1. H/Si(100)-(2×1) (1 ML, one H per dimer atom), surface Si atom (bonded to H and 2 Si, and to C of the adsorbate; 0.1 Å above the adsorbate-free surface's top heavy atom; one of 2 alike) beside reacted NiCp2 (inserted into a surface Si-Si bond), coverage 0.85 per nm²: HSE06 ΔSCF on r2SCAN+rVV10 geometries (remark: its lab check passed, but had no case like this; other products may be lower) Si 2p3/2 XPS binding energy referred to the vacuum level of the surface before adsorption and calibrated to a single measured peak 104.25 eV, ΔBE(Si 2p3/2) vs. the substrate peak 0.34 eV
2. clean (001) face of TiSi2 in the C54 structure, surface Si atom (bonded to 2 Si and 3 Ti, and to O of the adsorbate; 0.1 Å above the adsorbate-free surface's top heavy atom) beside reacted N2O (split into N2 (on Ti) and O (on Si and Ti)), coverage 0.64 per nm²: PBEsol ΔSCF on r2SCAN+rVV10 geometries (remark: its lab check passed, but had no case like this; the thin slab distorts; the surface is metastable, as it has a lower form; other products may be lower) binding energy Eb of the silicon 2p3/2 level with respect to the Fermi energy after calibration to one experimental line 99.90 eV, ΔBE(Si 2p3/2) vs. the substrate peak 0.74 eV
3. Si0.5Ge0.5(100), with OH on each dimer's Si and H on its Ge, on alternate sides of the row, surface Si atom (bonded to O, 2 Si and Ge; 1.6 Å below the surface's top heavy atom): r2SCAN ΔSCF on r2SCAN+rVV10 geometries (remark: one random arrangement of the alloy) EB(Si 2p3/2) (E_vac = 0, calibrated to one experimental line) 104.51 eV, ΔBE(Si 2p3/2) vs. the substrate peak 0.87 eV, Si 2p3/2 core-level shift excluding final-state screening, relative to the same line of the substrate 0.46 eV, final-state relaxation term in BE(Si 2p3/2) − BE(substrate Si 2p3/2) 0.41 eV
4. amorphous SiO2 with 4.1 Si-CH3 per nm², surface Si atom (bonded to 2 O and C, and to O of the adsorbate; 1.8 Å below the adsorbate-free surface's top heavy atom) beside reacted acetic acid (turned into C3H7O2 (with CH3 from the slab, on Si)), coverage 0.69 per nm²: PBEsol ΔSCF on r2SCAN+rVV10 geometries (remark: its lab check passed, but had no case like this; one small patch, and a learned potential made the glass; other products may be lower) Si 2p3/2 XPS binding energy referred to the vacuum level of the surface before adsorption and calibrated to a single measured peak 106.89 eV, ΔBE(Si 2p3/2) vs. the substrate peak -0.94 eV
5. clean NiSi(010) slab (Miller indices referred to the Pnma cell with b shortest), surface Si atom (bonded to 4 Ni, and to O of the adsorbate; 0.1 Å above the adsorbate-free surface's top heavy atom) beside reacted NO (split into N (on Ni and Si) and O (on Si)), coverage 0.89 per nm²: r2SCAN ΔSCF on r2SCAN+rVV10 geometries (remark: its lab check passed, but had no case like this; the thin slab distorts; the surface is metastable, as it has a lower form; other products may be lower) binding energy Eb of the silicon 2p3/2 level with respect to the Fermi energy after calibration to one experimental line 99.80 eV, ΔBE(Si 2p3/2) vs. the substrate peak 0.24 eV, Si 2p3/2 core-level shift excluding final-state screening, relative to the same line of the substrate 0.18 eV, final-state relaxation term in BE(Si 2p3/2) − BE(substrate Si 2p3/2) 0.06 eV
6. β-Si3N4(0001) surface with 6.0 NH2 and 6.0 NH groups per nm², surface Si atom (bonded to 3 N, and to O of the adsorbate; 1.5 Å below the adsorbate-free surface's top heavy atom) beside reacted O3 (split into O2 (on Si) and H2NO (with NH2 from the slab, with no bond to the surface)), coverage 0.67 per nm²: PBEsol ΔSCF on r2SCAN+rVV10 geometries (remark: its lab check passed, but had no case like this; other products may be lower) Si 2p3/2 XPS binding energy referred to the vacuum level of the surface before adsorption and calibrated to a single measured peak 104.94 eV, ΔBE(Si 2p3/2) vs. the substrate peak 0.39 eV
7. clean (0001)-oriented α-Al2O3 surface, Si atom (bonded to 2 H and 2 I, and to O of the surface) of intact adsorbed SiH2I2, coverage 0.73 per nm²: PBEsol ΔSCF on r2SCAN+rVV10 geometries (remark: its lab check passed, but had no case like this; at best metastable, as a reacted form is lower) Si 2p3/2 XPS binding energy referred to the vacuum level of the surface before adsorption and calibrated to a single measured peak 107.66 eV
8. bare CoSi2(111), ending in a Si-Co-Si trilayer, surface Si atom (bonded to 3 Co and 2 Si, and to C of the adsorbate; level with the adsorbate-free surface's top heavy atom) beside intact adsorbed CF2, coverage 0.91 per nm²: RPBE ΔSCF on r2SCAN+rVV10 geometries (remark: its lab check passed, but had no case like this; at best metastable, as a reacted form is lower) binding energy Eb of the silicon 2p3/2 level with respect to the Fermi energy after calibration to one experimental line 99.03 eV, ΔBE(Si 2p3/2) vs. the substrate peak -0.47 eV